First-principles data

- amorphous InGaZnO₄ with a low mass density of 5.53 g cm⁻³, Zn atom (bonded to 4 O; 3.64 Å from the defect) at an O vacancy (charge 0; the missing O was bonded to 3 In; nearest metals In at 1.8 Å, In at 2.3 Å, In at 2.3 Å, Ga at 3.6 Å and Zn at 3.6 Å): HSE06 on r2SCAN geometries (remark: such values missed their lab check; a learned potential made the glass; the sign means little, as η is near 1) quadrupole coupling C_Q of ⁶⁷Zn -35.1 MHz